1. LaRhGa, (10-10) thin film, ca. 12 Å thick, in the ordered crystal's own setting, outermost La sites occupied by Zr: PBEsol nearest-neighbor distance averaged over all atoms 2.657 Å, z_max − z_min of the atomic positions 10.20 Å, nearest-neighbour distance from a substitution site to the rest of the slab 2.502 Å
2. BaMo3Te3 in P63/m, (0001) surface, 6.8 Å film: r2SCAN nearest-neighbor distance averaged over all atoms 2.788 Å, extent of the slab's atomic coordinates along the surface normal 4.874 Å, separation of the closest pair of atoms 2.427 Å
3. Sc2Cu2In in P4/mbm, (100) slab, 10.7 Å thick layer: r2SCAN nearest-neighbor distance averaged over all atoms 2.628 Å, extent of the slab's atomic coordinates along the surface normal 9.261 Å, separation of the closest pair of atoms 2.477 Å
4. Rb2CuTaSe4 in Fddd, (010) slab, 13.8 Å thick layer: HSE06 nearest-neighbor distance averaged over all atoms 2.671 Å, extent of the slab's atomic coordinates along the surface normal 12.93 Å, separation of the closest pair of atoms 2.388 Å
5. SrAu2Al2 in P4/nmm, (100) slab, 6.7 Å thick layer: r2SCAN nearest-neighbor distance averaged over all atoms 2.702 Å, extent of the slab's atomic coordinates along the surface normal 4.793 Å, separation of the closest pair of atoms 2.501 Å
6. Ru5Co3 in P3m1, (11-20) slab, 4.0 Å thick layer: PBEsol nearest-neighbor distance averaged over all atoms 2.382 Å, extent of the slab's atomic coordinates along the surface normal 2.469 Å, separation of the closest pair of atoms 2.270 Å
7. SrCu2Si2 in I4/mmm, (100) surface, 4.1 Å film: r2SCAN nearest-neighbor distance averaged over all atoms 2.471 Å, extent of the slab's atomic coordinates along the surface normal 2.481 Å, separation of the closest pair of atoms 2.341 Å
8. ZrIr2Si, (001) thin film, ca. 10 Å thick, in the ordered crystal's own setting, outermost Ir sites occupied by Ni: PBEsol nearest-neighbor distance averaged over all atoms 2.422 Å, z_max − z_min of the atomic positions 9.259 Å, nearest-neighbour distance from a substitution site to the rest of the slab 2.206 Å
9. MgZr2 in C2/m, (10-11) slab, 8.2 Å thick layer: r2SCAN nearest-neighbor distance averaged over all atoms 3.073 Å, extent of the slab's atomic coordinates along the surface normal 6.213 Å, separation of the closest pair of atoms 2.980 Å
10. RhPt2Ni2Al5 in P4/mmm, (110) slab, 6.2 Å thick layer: r2SCAN nearest-neighbor distance averaged over all atoms 2.510 Å, extent of the slab's atomic coordinates along the surface normal 4.439 Å, separation of the closest pair of atoms 2.378 Å
11. Sr2Ir in Fm-3m, (110) slab, 12.6 Å thick layer: r2SCAN nearest-neighbor distance averaged over all atoms 3.050 Å, extent of the slab's atomic coordinates along the surface normal 10.28 Å, separation of the closest pair of atoms 2.964 Å
12. Mg2NiO3 in P-3m1, (11-20) slab, 6.0 Å thick layer: HSE06 nearest-neighbor distance averaged over all atoms 1.984 Å, extent of the slab's atomic coordinates along the surface normal 4.374 Å, separation of the closest pair of atoms 1.968 Å
13. SrCaAg in I4mm, (100) slab, 5.7 Å thick layer: r2SCAN nearest-neighbor distance averaged over all atoms 3.187 Å, extent of the slab's atomic coordinates along the surface normal 3.865 Å, separation of the closest pair of atoms 3.062 Å
14. Sc2AlNbO7 in Cm, (010) slab, 4.4 Å thick layer: HSE06 nearest-neighbor distance averaged over all atoms 1.825 Å, extent of the slab's atomic coordinates along the surface normal 3.140 Å, separation of the closest pair of atoms 1.736 Å
15. TaCoNi2 in I-4m2, (100) slab, 3.6 Å thick layer: r2SCAN nearest-neighbor distance averaged over all atoms 2.367 Å, extent of the slab's atomic coordinates along the surface normal 2.284 Å, separation of the closest pair of atoms 2.355 Å
16. CaYPt2, (110) thin film, ca. 10 Å thick, in the ordered crystal's own setting, outermost Ca sites occupied by Sc: PBEsol nearest-neighbor distance averaged over all atoms 2.759 Å, z_max − z_min of the atomic positions 8.254 Å, nearest-neighbour distance from a substitution site to the rest of the slab 2.584 Å
17. Ni2Cu7 in P-31m, (10-10) slab, 11.2 Å thick layer: r2SCAN nearest-neighbor distance averaged over all atoms 2.444 Å, extent of the slab's atomic coordinates along the surface normal 9.937 Å, separation of the closest pair of atoms 2.356 Å
18. CsK2Au2 in Cmc21, (100) slab, 10.3 Å thick layer: r2SCAN nearest-neighbor distance averaged over all atoms 3.156 Å, extent of the slab's atomic coordinates along the surface normal 8.562 Å, separation of the closest pair of atoms 2.835 Å
19. GaAlSe3 in Cmc21, 2D slab, 3-layer: HSE06+D3 nearest-neighbor distance averaged over all atoms 2.410 Å, z_max − z_min of the atomic positions 26.73 Å, mean interlayer spacing ⟨d⟩ 9.794 Å
20. 15R-ZnS in R3m, (11-20) surface, 7.6 Å film: r2SCAN nearest-neighbor distance averaged over all atoms 2.270 Å, extent of the slab's atomic coordinates along the surface normal 6.048 Å, separation of the closest pair of atoms 2.243 Å
21. Y2Pd2Au in P4/mbm, (100) surface, 3.7 Å film: r2SCAN nearest-neighbor distance averaged over all atoms 2.805 Å, extent of the slab's atomic coordinates along the surface normal 2.272 Å, separation of the closest pair of atoms 2.755 Å
22. Hf5S7Se3 in Cm, sheet, 1 layer: r²SCAN+D3(BJ) nearest-neighbor distance averaged over all atoms 2.564 Å, z_max − z_min of the atomic positions 3.269 Å, lattice parameter along the a axis 3.677 Å, unit-cell parameter b 31.78 Å
23. 4H hexagonal Ag, (11-20) slab, 5.7 Å thick layer: r2SCAN nearest-neighbor distance averaged over all atoms 2.814 Å, extent of the slab's atomic coordinates along the surface normal 4.115 Å, separation of the closest pair of atoms 2.806 Å
24. BaNiSi in P4/nmm, (101) slab, 11.1 Å thick layer: r2SCAN nearest-neighbor distance averaged over all atoms 2.557 Å, extent of the slab's atomic coordinates along the surface normal 9.833 Å, separation of the closest pair of atoms 2.203 Å
25. TaAsO5, (100) thin film, ca. 10 Å thick, in the ordered crystal's own setting, outermost O sites occupied by Se: PBEsol nearest-neighbor distance averaged over all atoms 1.810 Å, z_max − z_min of the atomic positions 10.89 Å, nearest-neighbour distance from a substitution site to the rest of the slab 2.190 Å
26. VPt4Pd2 in C2/m, (110) surface, 3.5 Å film: r2SCAN nearest-neighbor distance averaged over all atoms 2.432 Å, extent of the slab's atomic coordinates along the surface normal 2.517 Å, separation of the closest pair of atoms 2.401 Å
27. Bi2CuO4 in I4/mmm, (100) slab, 9.8 Å thick layer: r2SCAN nearest-neighbor distance averaged over all atoms 2.092 Å, extent of the slab's atomic coordinates along the surface normal 7.753 Å, separation of the closest pair of atoms 1.823 Å
28. Sc2HfP2 in P4/mbm, (100) surface, 13.8 Å film: r2SCAN nearest-neighbor distance averaged over all atoms 2.633 Å, extent of the slab's atomic coordinates along the surface normal 12.57 Å, separation of the closest pair of atoms 2.544 Å
29. Cu5Al4 in I4/mmm, (110) slab, 22.2 Å thick layer: r2SCAN nearest-neighbor distance averaged over all atoms 2.534 Å, extent of the slab's atomic coordinates along the surface normal 20.32 Å, separation of the closest pair of atoms 2.502 Å
30. BaAu2InSn in P4/nmm, (110) slab, 4.9 Å thick layer: r2SCAN nearest-neighbor distance averaged over all atoms 2.872 Å, extent of the slab's atomic coordinates along the surface normal 3.102 Å, separation of the closest pair of atoms 2.719 Å
31. MnCoNi2 in I4/mmm, (100) slab, 6.9 Å thick layer: PBEsol nearest-neighbor distance averaged over all atoms 2.420 Å, extent of the slab's atomic coordinates along the surface normal 5.418 Å, separation of the closest pair of atoms 2.402 Å
32. NiNbGe2 in P4/nmm, (101) surface, 10.1 Å film: PBEsol nearest-neighbor distance averaged over all atoms 2.476 Å, extent of the slab's atomic coordinates along the surface normal 9.558 Å, separation of the closest pair of atoms 2.276 Å